Crystal	Case	Functional	Remark	Isotropic ⁹¹Zr HFCC [MHz]
baddeleyite (ZrO2)	La on the Zr site next to F on the O site (La_Zr–F_O), charge +1, spin 1/2, on the O site with 3 Zr at a mean 2.09 Å, about C1 symmetry, nucleus: Zr with 7 O at 2.03 to 2.32 Å, 3.95 Å from the atom with the most spin	HSE	a lower, rearranged state exists; the isotropic part is numerically unsure by about 3 MHz; the isotropic part lacks core polarization	-6.41